Formula; System; Theory; Density of states N(E) averaged over approximately EF ± 0.4 eV [states/eV per atom]
6R-TaS₂; point defect Na_{Ta} (site 2 of 2), 1-in-8 replacement; r2SCAN+rVV10; 0.464